Calculated properties

P42/nmc tetragonal HfO₂, Yb on 12.5% of cation sites, compensating O vacancies on 3.12% of O sites, relaxed lattice parameters and positions (zero stress), one Hf₂₈Yb₄O₆₂ SQS, no configurational averaging
functional: r2SCAN+rVV10
remark: the tetragonal cell is distorted, and is tetragonal only on average; the atoms moved further after the cell was relaxed, which leaves some stress; nearer to cubic than to tetragonal
effective coordination number of Yb: 7.6
mean bond length of Yb: 2.295 Å
effective coordination number of Hf: 6.7
mean bond length of Hf: 2.133 Å
effective coordination number of O: 3.5
mean bond length of O: 2.151 Å

amorphous In-Ga-Zn-O (In:Ga:Zn = 1:3:6), O atom (of a hydroxyl; neighbours Zn at 1.98 Å (which has 5 O), Ga at 2.02 Å (5 O); H at 0.964 Å; 0.96 Å from the defect) at interstitial H (charge -1; as a hydroxyl; nearest metals Zn at 2.5 Å, Ga at 2.5 Å, In at 2.6 Å, Zn at 2.6 Å and Zn at 2.9 Å)
functional: LAK on r2SCAN geometries
remark: such values missed their lab check; a learned potential made the glass; metals trap two of the electrons, and in HSE06 such forms are almost never as stable as charge +1; includes a lasting rearrangement of the glass; the sign means little, as η is near 1
quadrupole coupling C_Q of ¹⁷O: -7.21 MHz
field-gradient asymmetry η: 0.91

GaN(0001), with OH on three in four of the top Ga atoms and H2O on the rest, reaction O-H* + Hf(NMe2)4 → O-Hf(NMe2)3* + HNMe2 (first ligand exchange), 1.05 nm² cell
functional: r2SCAN+rVV10
remark: this method missed its lab check on barriers; a barrierless path may exist; a lower path may exist; includes a rearrangement after desorption; the polar slab has an unscreened field
overall barrier (largest rise from any state to a later one, desorption included): 0.38 eV

calcium–zinc neutral-atom pair in isolation, lowest electronic state found, unrestricted calculation
functional: scalar-relativistic ωB97M-V
remark: unlike r2SCAN's
net number of unpaired spins (0.3 Å apart): 0.00
net number of unpaired spins (2.4 Å apart): 0.00